First-principles data

r2SCAN predicts that Y$_{4}$Co$_{2}$Sn$_{5}$ (space group #12) has a net spin moment of 0.00 μ_B/atom. r2SCAN gives Ti$_{2}$Pd$_{2}$Sn (space group #166) a net spin moment of 0.42 μ_B/atom. r2SCAN gives Cs$_{2}$Mg$_{3}$AcF$_{12}$ (space group #166) a net spin moment of 0.06 μ_B/atom. r2SCAN gives VAlGe (space group #153) a net spin moment of 0.00 μ_B/atom. r2SCAN gives CeCu2NpO2S2 (space group P4mm) a net spin moment of 0.62 μ_B/atom. r2SCAN+rVV10 gives Na$_{5}$CeS$_{4}$ (space group #71) a net spin moment of 0.10 μ_B/atom. r2SCAN+U gives MnBO3 (space group C2/c) a net spin moment of 0.80 μ_B/atom. r2SCAN+U predicts that Li$_{2}$Ni$_{2}$PtO$_{6}$ (space group #12) has a net spin moment of 0.00 μ_B/atom. r2SCAN gives RbCuZnF$_{6}$ (space group #74) a net spin moment of 0.00 μ_B/atom. r2SCAN predicts that Fe$_{4}$Ni$_{15}$Zn (space group #123) has a net spin moment of 1.12 μ_B/atom. r2SCAN predicts that Li$_{3}$OsO$_{4}$ (space group #13) has a net spin moment of 0.00 μ_B/atom. r2SCAN predicts that Ti$_{2}$TaZn (space group #123) has a net spin moment of 0.00 μ_B/atom. r2SCAN+rVV10 predicts that Tl2ScPuS4 (space group P2/m) has a net spin moment of 0.00 μ_B/atom. r2SCAN predicts that FeGeO (space group #38) has a net spin moment of 0.00 μ_B/atom. r2SCAN+rVV10 gives K$_{5}$CoO$_{2}$S (space group #123) a net spin moment of 0.00 μ_B/atom. r2SCAN predicts that Fe$_{2}$Co$_{2}$Al$_{7}$ (space group #12) has a net spin moment of 0.46 μ_B/atom.